## CaMgPt2Si2 (P-3m1, no. 164)
r2SCAN meta-GGA results
formation enthalpy: -0.91 eV per atom

## C10H20CuN2O6 (P2_1/c, no. 14)
r2SCAN+rVV10 results
VB1–VB2 splitting in the spin channel of the VBM: 0.00 eV
energy separation between the spin-up and spin-down valence-band maxima: 0.14 eV

## Li3BN2 (I41/amd)
r2SCAN meta-GGA results
pressure derivative of the band gap: 29.0 meV/GPa
calculated volume deformation potential of the band gap a_V: -2.03 eV
calculated hydrostatic deformation potential of the lowest direct gap (dE/d ln V): -2.03 eV
bulk modulus of elasticity: 70.0 GPa

## FrKH2 (R-3m, no. 166)
r2SCAN+rVV10 results
mean Bader atomic volume of francium: 44.3 Å³
mean Bader atomic volume of potassium: 24.6 Å³
mean Bader atomic volume of hydrogen: 20.2 Å³

## HgPu(PO4)2 (C2/m, no. 12)
r2SCAN meta-GGA results
net magnetization: 0.33 μB per atom

## NiRu3P8 (P2/m, no. 10)
r2SCAN meta-GGA results
shear modulus: 123 GPa
Young modulus: 301 GPa
Poisson's ratio σ: 0.23
D_calc: 5.87 g cm⁻³
bulk modulus of elasticity: 179 GPa
universal anisotropy: 0.75

## C8H8O6Zn (C2/c, no. 15)
r2SCAN+rVV10 results
shear modulus: 9.6 GPa
Young modulus: 25.9 GPa
Poisson's ratio σ: 0.35
D_calc: 2.09 g cm⁻³
bulk modulus of elasticity: 28.1 GPa
universal anisotropy: 2.4

## BaMg3Ga (P21/m)
r2SCAN meta-GGA results
mean atomic volume: 27.8 Å³ per atom

## Tb2Mn3Cu9P7 (P-6, no. 174)
r2SCAN meta-GGA results
ε_2^inter(3 eV): 15
ε_2^inter(5 eV): 8.5

## TaRhPt2 (Amm2)
r2SCAN meta-GGA results
closest Rh–Pt contact distance: 2.75 angstrom
closest Ta–Pt contact distance: 2.75 angstrom

## YPd3 (P6_3/mmc, no. 194)
r2SCAN meta-GGA results
mean Bader charge on yttrium atoms: 1.75 e
mean Bader charge on palladium atoms: -0.58 e

## Sr10Si10O (Immm, no. 71)
r2SCAN meta-GGA results
DOS(E_F): 0.28 per eV per atom